Formula  Space group  Functional  Result
trigonal AgUBr6  P-31m, no. 162  r2SCAN+rVV10  modulus of elasticity in shear 5.3 GPa; tensile modulus 13.9 GPa; Poisson ratio 0.31; ρ 5.23 g/cm³; bulk modulus (K) 11.6 GPa; universal elastic anisotropy index 5.4
monoclinic Cu3Te4  C2/m, no. 12  r2SCAN  ΔEf 0.0 eV per atom